Computed values

* Sc6PtTe2 [No. 157], neutral Pt-on-Sc antisite (11-fold site), 27-atom cell: DFT-r2SCAN average outward breathing displacement of the defect's nearest neighbours -0.047 angstrom, largest host-atom relaxation distance 0.663 angstrom
* Ti2ZnSb3 [No. 115], Cd atom occupying a Zn lattice site, 1 in 4: HISS density of states N(E) averaged over approximately EF ± 0.4 eV 0.444 states/eV per atom
* CrPd8 [No. 139]: DFT-HSE06 (remark: not the ground state) density of states N(E) averaged over approximately EF ± 0.2 eV 0.626 states/eV per atom, spin polarization near the Fermi level 65.46 %, highest spin magnetic moment among all atomic sites 3.645 Bohr magnetons
* CoPd2Pt [R3m]: SOGGA11 density of states N(E) averaged over approximately EF ± 0.4 eV 1.239 states/eV per atom, spin polarization near the Fermi level -35.69 %, highest spin magnetic moment among all atomic sites 1.996 Bohr magnetons